Ba3Hf2O7 in Cmmm, orthorhombic by HSE06+D3 → formation energy per atom -3.36 eV per atom
chalcopyrite BeSiAs2 by HSE → formation energy per atom -0.29 eV per atom
Cr2S3 in R-3c, rhombohedral by HSE → formation energy per atom -1.03 eV per atom [experiment: Cr2S3 (phase not stated): formation enthalpy = -110 kcal/mol (298 K)]
Co2MoCl7 in Cmcm by GGA-PBE → formation energy per atom -0.73 eV per atom